Computed values

Formula & Case & Theory & Remark & Result & experiment \\
\hline
Al(110) [Fm-3m]/Ca$_{3}$SnO(110) [Pm-3m] junction & - & r2SCAN+rVV10 & this method failed a lab check: work of separation & interface separation energy 1.38 J/m2 & - \\
Nb$_{3}$V in contact with a-Al$_{2}$O$_{3}$ & - & r²SCAN & a learned potential made the glass; this method failed a lab check: effective work function on HfO₂ & effective gate work function φ$_{m}$,eff 3.777 eV & - \\
Ti$_{5}$Ge$_{3}$/AlSb(001) & - & r2SCAN with HSE06 band edges & this method failed a lab check: a barrier's change between two contacts on one III–V crystal; this method failed a lab check: a barrier's change between two nitrides or other such compounds on Si or Ge & Φ$_{Bn}$ 0.88 eV; Φ$_{Bp}$ 0.69 eV & - \\
RuSb/diamond(111) & - & r²SCAN & - & interface energy per unit area 3.69 J/m2 & - \\
Al$_{0.0625}$In$_{0.9375}$P/Al$_{0.4375}$In$_{0.5625}$As, (001) orientation, at the in-plane lattice constant of InP & - & HSE06+SOC & - & conduction band offset ΔE$_{c}$ (positive if lower in Al0.0625In0.9375P) 0.058 eV; valence band offset ΔE$_{v}$ (positive if lower in Al0.4375In0.5625As) -0.248 eV; theoretical E$_{g}$(Al0.0625In0.9375P) 1.483 eV; theoretical E$_{g}$(Al0.4375In0.5625As) 1.293 eV & - \\
CdO(100) [Fm-3m] deposited on Li$_{2}$PdO$_{2}$(001) [Immm] & - & r2SCAN+rVV10 with HSE06 band edges & - & valence band offset ΔE$_{v}$ (positive if lower in Li$_{2}$PdO$_{2}$) -0.18 eV; conduction band offset ΔE$_{c}$ (positive if lower in Li$_{2}$PdO$_{2}$) -2.55 eV & - \\
I41md NbP(101) on P-3m1 La2O2Se(01-11) & - & r2SCAN+rVV10 & - & smallest cross-interface atomic separation 2.11 Å; dipole-induced potential shift at the interface 1.59 eV & - \\
amorphous SiO$_{2}$/largely crystalline HfO$_{2}$ stack with an B–Hg oxide layer, 75% B and 25% Hg & - & r²SCAN & a learned potential made the glass & threshold voltage shift -0.563 V; thickness added by the inserted layer 2.294 Å; energy per cation with respect to the bulk crystalline oxide 0.100 eV & - \\
Cu(001) on Al2O3(11−20) (corundum structure) & - & r2SCAN+rVV10 & this method failed a lab check: a work of adhesion's change between two substrates & work of interfacial separation per unit area 1.21 J/m2; W$_{ad}$ (capped at 2γ_metal) 1.21 J/m2; θ$_{c}$ 114 degrees & Cu on Al2O3 (α): work of adhesion = 0.475 J/m² (solid metal, hydrogen atmosphere, high temperature, contact angle) \\
Pt_Ti substitutional defect at the C54 TiSi$_{2}$(010)/Si(001) interface & 1.35·10¹⁴ at./cm² & r²SCAN & another sort of site lies lower; an idealized interface; this method failed its lab check & electron barrier change due to interface doping, Φ$_{Bn}$(doped) − Φ$_{Bn}$(clean) 0.04 eV & - \\
monolayer PtS2 on TiTe2 & - & r2SCAN+rVV10 & - & work per unit area to rigidly separate the interface 0.261 J/m2; interface distance d 3.463 Å; work function Φ of the contact 4.995 eV; vacuum level change (sheet-covered minus bare surface) 0.096 eV & - \\
bilayer of SbAsO$_{4}$ & - & r2SCAN+rVV10 & this method failed a lab check: normal stiffness & normal stiffness 101.6 GPa/nm & - \\